Simulation summary

## In4GaP4Sb (R3m)
DFT-LDA results
remark: doubtful: it includes the strain energy of another functional's geometry
formation energy: -0.15 eV atom⁻¹

## CrP2Se6 (R3)
rev-vdW-DF2 results
formation energy: -0.15 eV atom⁻¹

## HfMoS2Te2 (P3m1)
PET-OMat-S (machine-learned potential) results
remark: doubtful: it includes the strain energy of another functional's geometry
formation energy: -0.72 eV atom⁻¹

## Mo4IrRhCu2 (P4/mmm)
DFT-LDA results
formation energy: 0.06 eV atom⁻¹

## PtAlNi (P3m1)
N12 results
formation energy: -0.40 eV atom⁻¹

## 1T-stannic selenide
RPA@r2SCAN results
formation energy: -0.43 eV atom⁻¹
experiment: formation enthalpy = -124.7 kJ/mol (298 K)

## BaGa2B2Se7 (R32)
SCAN results
remark: doubtful: it includes the strain energy of another functional's geometry
formation energy: -0.56 eV atom⁻¹

## Rb2NbO3F (I4mm)
DFT-LDA results
formation energy: -2.99 eV atom⁻¹

## Zr2Ta2NbNi (C2/m)
PET-OMat-S (machine-learned potential) results
formation energy: -0.06 eV atom⁻¹

## Cd4SSe2Te (I-42m)
r2SCAN-L results
formation energy: -0.68 eV atom⁻¹

## dibismuth triselenide (Bi2Se3) (P-3m1)
HSE06+D3(BJ) results
formation energy: -0.41 eV atom⁻¹
experiment: Bi2Se3 (R-3m): formation enthalpy = -33.5 kcal/mol (298 K, high-temperature calorimetry)

## YPd (Cmcm)
RPA@r2SCAN results
formation energy: -0.93 eV atom⁻¹
experiment: YPd (phase not stated): formation enthalpy = -190 kJ/mol (298 K, high temperature calorimetry)

## CdSn3O4 (I4mm)
DFT-LDA results
formation energy: -1.47 eV atom⁻¹

## AuSbS (C2/m)
PET-OMAD-S (machine-learned potential) results
formation energy: -0.09 eV atom⁻¹

## Pd4In3Sn2Sb (P3m1)
vdW-DF-C09 results
formation energy: -0.36 eV atom⁻¹

## Cs2LiInCl6 (Fm-3m)
optPBE-vdW results
formation energy: -1.90 eV atom⁻¹